Computed values

* Ir3ZnAl2 in P4/mmm: DFT (r2SCAN) g(EF) 0.16 per eV per atom
* NaCu2O2 in Pnma: DFT (r2SCAN) m*_DOS (electrons) 12 m_e, effective density of states in the conduction band at room temperature 1.1e+21 cm⁻³, gap to the next-higher conduction band in the same spin channel 0.00 eV, mh 2.5 m_e, valence-band density-of-states effective mass 4.5 m_e, Nv at room temperature 2.4e+20 cm⁻³